DFT results

AFQMC on cohesion (against r2SCAN+rVV10) gives SrSnSe2 in P4/mmm an AFQMC correction to E_coh of -0.13 eV per atom.

DFT (r2SCAN) gives LiSc2TaO6 in Pmn21 an incompressibility of 158 GPa.

r2SCAN+U predicts that Fe₂VO₅ in P2₁/c, no. 14 has a volume of 12.3 Å³ per atom.

hybrid DFT (HSE06) predicts that Ba₂NbMoO₆ in Fm3̄m, no. 225 has a calculated E_g^dir of 1.55 eV, a theoretical density of 6.81 g/cm^3 and an energy above the lowest-energy combination of other phases of -22 meV atom⁻¹.